Simulation summary

We ran HSE06 hybrid DFT on InCl [Cmcm] and found that its calculated Eg is 1.61 eV. We ran HSE06 hybrid DFT on LuSiB₃O₈ [P2₁/c] and found that its calculated Eg is 7.63 eV. When GaScOBr₂ [Cmcm] is calculated with HSE06 hybrid DFT, the calculated Eg is 3.42 eV. When Cu₃TeI [P2₁] is calculated with r2SCAN+rVV10, the calculated Eg is 0.00 eV.